Simulation summary

| Formula | Symmetry | System | experiment | Method | ΔH_f [eV atom⁻¹] |
|---|---|---|---|---|---|
| Ag3 O4 P1 | C2, No. 5 | - | Ag3 O4 P1 (P-43n): formation enthalpy = -1005 kJ/mol (298 K) | DFT (r2SCAN) | -1.2 |
| full-Heusler LuNi2Sn | - | - | - | DFT-PBE | -0.5 |
| Cu1 Fe2 Na1 Se4 | Cm, No. 8 | - | - | DFT (r2SCAN) | -0.6 |
| Co1 Li1 Nb1 O4 | P212121, No. 19 | - | - | r²SCAN+U | -2.4 |
| Na1 Se2 Tl1 | R-3m, No. 166 | - | - | HSEsol | -0.6 |
| L12 LaSn3 | Pm-3m | - | formation enthalpy = -60.25 kcal/mol, or -0.6532 eV/atom (AuCu3 type, 298 K, DTA) | DFT-PBE | -0.6 |
| F12 K2 Ra2 V3 | P3m1, No. 156 | - | - | r²SCAN+U | -3.3 |
| VNi4As2 | P42/mnm | - | - | DFT (r2SCAN) | -0.3 |
| LuPt3B | Pm-3m | - | - | DFT-PBE | -0.7 |
| Ag3 Al3 Mg8 S14 | P21, No. 4 | - | - | HSEsol | -1.3 |
| F6 Ga1 Rb2 Tl1 | P21/c, No. 14 | no spin | - | DFT (r2SCAN) | -2.8 |
| CsCl-type ThTe | - | - | - | DFT-PBE | -1.1 |